DFT results

ωB97M-V//r2SCAN+rVV10 run on amorphous SiO2 surface with an OH density of 4.1 nm⁻², reaction O-H* + SiCl4 → O-SiCl3* + HCl (first ligand exchange), 1.45 nm² simulation cell (remark: not checked against measurements; one patch of a glass that a learned potential made) finished: adsorption energy before reaction (negative if bound) = -0.65 eV, reaction energy (from the separated reactants to the separated products) = -0.38 eV, reaction energy (from the separated reactants to the separated products, at the best site found) = -0.66 eV, reaction energy (from the separated reactants to the adsorbed products, before desorption) = -0.69 eV, desorption energy of the gaseous product = 0.31 eV
HSE06-D3(BJ)//r2SCAN+rVV10 with a CCSD(T) cluster correction run on otherwise H-terminated Si(110), reaction Ga(CH3)3(g) → Ga(CH3)2* + CH3* (dissociative adsorption) at two bonded surface atoms (bare Si and bare Si), 1.25 nm² simulation cell (remark: not checked against measurements) finished: adsorption energy before reaction (negative if bound) = -0.70 eV, reaction energy (from the separated reactants to the product) = -2.92 eV